* germanium monoselenide (GeSe), sheet: HSE computed largest E_g near the Fermi energy 3.013 eV, computed ε(lowest unoccupied) − ε(highest occupied) 3.013 eV
* BaN₃Cl(010) surface (P2₁/m), 8.9 Å film: GGA-PBEsol CBM depth below vacuum 1.7 eV
* RhPt₂Bi₄, (001) film, about 12 Å thick (on the ordered crystal's own axes), with Sb for the outermost Bi: HISS+SOC workfunction 4.8 eV
* AgBiSF₂(100) surface (Cmcm), 5.7 Å film: HSE computed lowest direct bandgap 3.652 eV
* YBO₂Se(100) surface (Cmc2₁), 11.2 Å film: revTPSS (remark: doubtful: it includes the strain energy of another functional's geometry) surface energy γ 0.4 J m⁻²
* CsCl-type neptunium arsenide, neutral missing neptunium atom (v_Np), 32-atom cell: r²SCAN mean density of states in a window of roughly ±0.4 eV centred on E_F 0.804 states/eV per atom, spin polarization near the Fermi level 90.22 %, total magnetic moment per cell 56.92 Bohr magnetons, largest local magnetic moment (spin contribution) 3.684 Bohr magnetons
* Sc₂Rh₄Ag₂B (I4/mmm): HSE E_f -0.7 eV per atom
* Ca₂ScPt₇P₃ (I4̄m2), neutral scandium-on-platinum antisite defect (Sc_Pt) (site 2 of 4), 26-atom cell: r²SCAN average outward relaxation of the first-neighbor shell around the defect -0.066 angstrom, displacement d_max of the most displaced host atom 0.368 angstrom